Formula & Symmetry & System & Theory & Remark & Isotropic hyperfine interaction with the ²⁹Si nucleus [MHz] & b(²⁹Si) (A∥ = a + 2b) [MHz] \\
\hline
diamond cubic Si & Fd-3m & Pt on Si's site next to interstitial C, charge +1, spin 1/2, about Cs symmetry, nucleus: Si with 4 Si at 2.32 to 2.36 Å, 3.29 Å from the atom with the most spin, mean of 2 alike & DD-PBE0 on HSE06 geometries & the isotropic part lacks core polarization & -43.3 & -5.90 \\